Computed values

ZrNiSi3 (Cmmm), at 6 GPa by MS0 => near-Fermi-level density of states (DOS, window half-width ≈ 0.2 eV) 0.202 states/eV per atom
tetragonal BiAuOSe (No. 129) by DFT (PBEsol) => near-Fermi-level density of states (DOS, window half-width ≈ 0.2 eV) 0.062 states/eV per atom
La4PdAg3 (Pmm2), +1.5% biaxial strain in the (001) plane, other dimensions held by DFT (r2SCAN) => near-Fermi-level density of states (DOS, window half-width ≈ 0.2 eV) 0.910 states/eV per atom, E_strain 4.120 meV per atom, avg. in-plane stress (+ = tension) 1.550 GPa
monoclinic GaNbHfC (No. 6) by DFT (r2SCAN) => near-Fermi-level density of states (DOS, window half-width ≈ 0.2 eV) 0.380 states/eV per atom
rhombohedral MoCu2Br6 (No. 148) by SOGGA => near-Fermi-level density of states (DOS, window half-width ≈ 0.2 eV) 0.491 states/eV per atom, DOS spin polarization near EF 99.29 %, largest local magnetic moment (spin contribution) 1.806 μB
tetragonal Rh4Cr3 (No. 139) by LAK => near-Fermi-level density of states (DOS, window half-width ≈ 0.2 eV) 0.873 states/eV per atom
cubic perovskite NbBaO3 (No. 221), +2% biaxial strain in the (110) plane, other dimensions held by DFT (PBEsol) => near-Fermi-level density of states (DOS, window half-width ≈ 0.2 eV) 0.257 states/eV per atom, E_strain 12.96 meV per atom, avg. in-plane stress (+ = tension) 7.762 GPa
cubic CoV (No. 221), -1.5% uniaxial strain along [111] by DFT (PBEsol) => near-Fermi-level density of states (DOS, window half-width ≈ 0.2 eV) 1.075 states/eV per atom, Fermi velocity averaged over the Fermi surface 2.616 10⁵ m/s, DOS spin polarization near EF 66.90 %, largest local magnetic moment (spin contribution) 1.178 μB, magnetocrystalline anisotropy K per atom (K > 0 for an easy axis) 0.000 meV per atom, magneto-crystalline anisotropy energy (MAE) per volume (positive values favour an easy axis) 0.005 MJ/m³
Pt5ZnAl2 (Cmmm) by DFT-LDA => near-Fermi-level density of states (DOS, window half-width ≈ 0.2 eV) 0.166 states/eV per atom
tetragonal AlCuCo (No. 107), +1.5% uniaxial strain along [100], other dimensions held by OFR2 => near-Fermi-level density of states (DOS, window half-width ≈ 0.2 eV) 0.469 states/eV per atom, Fermi velocity averaged over the Fermi surface 4.004 10⁵ m/s
hexagonal SnInCa (No. 194) by WC (remark: doubtful) => near-Fermi-level density of states (DOS, window half-width ≈ 0.2 eV) 0.357 states/eV per atom
tetragonal Al5Ti4Ir (No. 123) by DFT-LDA => near-Fermi-level density of states (DOS, window half-width ≈ 0.2 eV) 0.826 states/eV per atom
cubic Fe (No. 225), +1.5% uniaxial strain along [111] by PBEsol+SOC => near-Fermi-level density of states (DOS, window half-width ≈ 0.2 eV) 1.662 states/eV per atom, max. abs. orbital moment on a single atom 0.010 μB
hexagonal Bi2GaZr3Hf3 (No. 189), +4.5% biaxial strain in the (11-20) plane by LAK => near-Fermi-level density of states (DOS, window half-width ≈ 0.2 eV) 0.266 states/eV per atom
rutile NbO2 (No. 136) by DFT (PBEsol) => near-Fermi-level density of states (DOS, window half-width ≈ 0.2 eV) 0.504 states/eV per atom
tetragonal Ir6CrV (No. 123) by OFR2 => near-Fermi-level density of states (DOS, window half-width ≈ 0.2 eV) 0.688 states/eV per atom, DOS spin polarization near EF 34.74 %, largest local magnetic moment (spin contribution) 1.905 μB